{"compound": "β-trisilicon tetranitride", "space_group": "P63/m", "system": "Sb substitutional on N, charge -3, spin 1/2, on the N site with 3 Si at a mean 1.74 Å, about C1 symmetry, nucleus: Si with 4 N at 1.71 to 1.82 Å, 2.69 Å from the atom with the most spin", "method": "PBEsol on HSE06 geometries", "remark": "this charge is never the stable one", "N↑ − N↓ in the atom's Voronoi cell [electrons]": 0.048}
{"compound": "alpha-quartz silicon dioxide", "system": "complex of a Ge substitutional on Si and the F interstitial, charge 0, spin 1/2, about C1 symmetry, nucleus: Si with 4 O at 1.60 to 1.67 Å, 1.67 Å from the atom with the most spin", "method": "r²SCAN on HSE06 geometries", "remark": "HSE06, which gave the structure, may spread the hole too far", "N↑ − N↓ in the atom's Voronoi cell [electrons]": -0.006}
{"compound": "4H-carborundum", "system": "complex of a Si-on-C antisite defect and a vacancy on the C sublattice, 4H polytype, charge -1, spin 1/2, on the quasi-cubic site of C and the quasi-cubic site of C, about C1 symmetry, nucleus: C with 4 Si at 1.86 to 1.92 Å, 4.77 Å from the atom with the most spin", "method": "r²SCAN on HSE06 geometries", "N↑ − N↓ in the atom's Voronoi cell [electrons]": 0.028}
{"compound": "Si2N2O", "space_group": "Cmc21", "system": "vacancy of O next to a vacancy of Si, charge -3, spin 1/2, about C1 symmetry, nucleus: Si with 3 N at 1.74 to 1.76 Å, with the most spin", "method": "r²SCAN on HSE06 geometries", "N↑ − N↓ in the atom's Voronoi cell [electrons]": 0.677}
{"compound": "diamond cubic elemental silicon", "system": "Os interstitial, charge 0, spin 1, about Td symmetry, nucleus: Si with 4 Si at 2.32 to 2.35 Å, 4.78 Å from the atom with the most spin, mean of 4 alike", "method": "r²SCAN on HSE06 geometries", "N↑ − N↓ in the atom's Voronoi cell [electrons]": 0.002}
{"compound": "bixbyite In2O3", "space_group": "Ia-3", "system": "Fe on In's site, charge 0, spin 5/2, on the In site with 6 O at a mean 2.19 Å, about C2 symmetry, nucleus: Fe with 6 O at 2.02 to 2.16 Å, part of the defect and with the most spin", "method": "HSE", "N↑ − N↓ in the atom's Voronoi cell [electrons]": 4.315, "PAW-sphere s spin population of the atom [electrons]": 0.013, "l = 1 component of the spin population in the atom's PAW sphere [electrons]": 0.021, "N_d↑ − N_d↓ in the atom's PAW sphere [electrons]": 4.227}
{"compound": "m-hafnium dioxide", "system": "C substitutional on O, charge +3, spin 1/2, on the O site with 3 Hf at a mean 2.08 Å, about C1 symmetry, nucleus: Hf with 6 O at 2.02 to 2.28 Å and 1 C at 2.45 Å, 2.45 Å from the atom with the most spin", "method": "HSE", "N↑ − N↓ in the atom's Voronoi cell [electrons]": 0.050, "PAW-sphere s spin population of the atom [electrons]": 0.002, "l = 1 component of the spin population in the atom's PAW sphere [electrons]": 0.004, "N_d↑ − N_d↓ in the atom's PAW sphere [electrons]": 0.039}
{"compound": "wurtzite aluminium nitride", "system": "complex of a C substitutional on N and a vacancy on the N sublattice, charge +1, spin 1/2, about Cs symmetry, nucleus: C with 4 Al at 1.85 to 1.99 Å, part of the defect, 4.44 Å from the atom with the most spin", "method": "r²SCAN on HSE06 geometries", "N↑ − N↓ in the atom's Voronoi cell [electrons]": 0.127}
{"compound": "C (carbon)", "space_group": "Fd-3m", "system": "nitrogen–vacancy centre, charge -1, spin 1, about C3v symmetry, nucleus: C with 4 C at 1.50 to 1.56 Å, 1.5 Å from the atom with the most spin, mean of 6 alike", "method": "r²SCAN on HSE06 geometries", "N↑ − N↓ in the atom's Voronoi cell [electrons]": 0.001}
{"compound": "rutile titania", "system": "Cu substitutional on Ti, charge -1, spin 1, about D2h symmetry, nucleus: Ti with 6 O at 1.90 to 1.99 Å, 2.92 Å from the atom with the most spin, mean of 2 alike", "method": "DD-PBE0 on HSE06 geometries", "N↑ − N↓ in the atom's Voronoi cell [electrons]": -0.005}
{"compound": "ordered Hf0.5Zr0.5O2", "space_group": "Pc", "system": "hafnium–oxygen divacancy, polar orthorhombic phase, Hf and Zr in alternate (001) planes, charge -3, spin 1/2, on the O site with 2 Hf and 1 Zr at a mean 2.11 Å, about C1 symmetry, nucleus: Hf with 7 O at 2.04 to 2.24 Å, 3.4 Å from the atom with the most spin", "method": "PBEsol on HSE06 geometries", "N↑ − N↓ in the atom's Voronoi cell [electrons]": 0.006}
{"compound": "A-type lanthanum(III) oxide", "system": "vacancy on the La sublattice, charge -2, spin 1/2, about Cs symmetry, nucleus: La with 8 O at 2.34 to 2.88 Å, 2.75 Å from the atom with the most spin", "method": "DD-PBE0 on HSE06 geometries", "remark": "this charge is never the stable one; the state is in doubt", "N↑ − N↓ in the atom's Voronoi cell [electrons]": -0.008}
{"compound": "wurtzite gallium(III) nitride", "space_group": "P63mc", "system": "Mn substitutional on Ga, charge +2, spin 1, about C3v symmetry, nucleus: Mn with 4 N at 1.81 Å, part of the defect and with the most spin", "method": "DD-PBE0 on HSE06 geometries", "N↑ − N↓ in the atom's Voronoi cell [electrons]": 2.102}
{"compound": "zincblende indium(III) phosphide", "system": "vacancy on the In sublattice, charge -2, spin 1/2, about C3v symmetry, nucleus: P with 3 In at 2.56 Å, with the most spin", "method": "HSE", "N↑ − N↓ in the atom's Voronoi cell [electrons]": 0.751, "PAW-sphere s spin population of the atom [electrons]": 0.022, "l = 1 component of the spin population in the atom's PAW sphere [electrons]": 0.373, "N_d↑ − N_d↓ in the atom's PAW sphere [electrons]": -0.001}
{"compound": "hafnon (hafnium orthosilicate)", "system": "H interstitial, charge 0, spin 1/2, about C2 symmetry, nucleus: Si with 4 O at 1.63 to 1.64 Å, 1.91 Å from the atom with the most spin, mean of 2 alike", "method": "PBEsol on HSE06 geometries", "remark": "this charge is never the stable one", "N↑ − N↓ in the atom's Voronoi cell [electrons]": 0.006}
{"compound": "rutile stannic oxide", "system": "N substitutional on O, charge +1, spin 1, about Cs symmetry, nucleus: Sn with 5 O at 1.97 to 2.07 Å and 1 N at 2.14 Å, 2.14 Å from the atom with the most spin", "method": "DD-PBE0 on HSE06 geometries", "remark": "this charge is never the stable one", "N↑ − N↓ in the atom's Voronoi cell [electrons]": -0.009}
{"compound": "zincblende Si0.5Ge0.5", "system": "native Si interstitial, an ordered alloy, charge +1, spin 1/2, about C1 symmetry, nucleus: Ge with 3 Si at 2.37 to 2.44 Å and 1 Ge at 2.49 Å, 3.5 Å from the atom with the most spin", "method": "DD-PBE0 on HSE06 geometries", "remark": "this charge is never the stable one; sensitive to the k-mesh", "N↑ − N↓ in the atom's Voronoi cell [electrons]": 0.103}
{"compound": "alpha-aluminium oxide", "system": "Zn substitutional on Al, charge +1, spin 1, about C3 symmetry, nucleus: Al with 6 O at 1.84 to 1.96 Å, 1.9 Å from the atom with the most spin, mean of 3 alike", "method": "HSE", "N↑ − N↓ in the atom's Voronoi cell [electrons]": -0.004, "PAW-sphere s spin population of the atom [electrons]": -0.002, "l = 1 component of the spin population in the atom's PAW sphere [electrons]": -0.002, "N_d↑ − N_d↓ in the atom's PAW sphere [electrons]": -0.001}
{"compound": "cubic yttrium(III) oxide", "system": "vacancy on the O sublattice, charge +1, spin 1/2, about C1 symmetry, nucleus: Y with 5 O at 2.18 to 2.30 Å, 4.25 Å from the atom with the most spin", "method": "HSE", "N↑ − N↓ in the atom's Voronoi cell [electrons]": 0.201, "PAW-sphere s spin population of the atom [electrons]": 0.011, "l = 1 component of the spin population in the atom's PAW sphere [electrons]": 0.030, "N_d↑ − N_d↓ in the atom's PAW sphere [electrons]": 0.052, "f-projected spin magnetization within the atom's PAW sphere [electrons]": 0.002}
{"compound": "zinc-blende GaP", "space_group": "F-43m", "system": "vacancy of P, charge 0, spin 1/2, about Cs symmetry, nucleus: P with 4 Ga at 2.35 to 2.37 Å, 2.36 Å from the atom with the most spin, mean of 2 alike", "method": "r²SCAN on HSE06 geometries", "remark": "this charge is never the stable one", "N↑ − N↓ in the atom's Voronoi cell [electrons]": 0.036}